Task: estimate the r²SCAN result for Ag₂PdIrF₈ [P1̄, no. 2].
Answer: average frequency weighted by the Ag partial VDOS 85 cm-1, average frequency weighted by the Pd partial VDOS 176 cm-1, average frequency weighted by the Ir partial VDOS 185 cm-1 and average frequency weighted by the F partial VDOS 301 cm-1

Task: estimate the r²SCAN result for Ba2CuSi2O7 [P-421m].
Answer: average frequency weighted by the Ba partial VDOS 101 cm-1, average frequency weighted by the Cu partial VDOS 182 cm-1, average frequency weighted by the Si partial VDOS 580 cm-1 and average frequency weighted by the O partial VDOS 459 cm-1